V3Si on Cd2SeTe(001) by r2SCAN meta-GGA → interfacial energy γ 0.982 J/m^2
V3Ge on Si(001) by r2SCAN meta-GGA → interfacial energy γ 0.974 J/m^2
Sc3Si5 on GaP(110) by r2SCAN meta-GGA → interfacial energy γ 0.225 J/m^2